First-principles data

Fe<sub>4</sub>Ge (I4/m), spins parallel
functional: HSE06
magnetization M: 2.2 μB/atom

FeSnPb (Ima2), spins alternating (100) planes
functional: BLYP
magnetization M: 0.0 μB/atom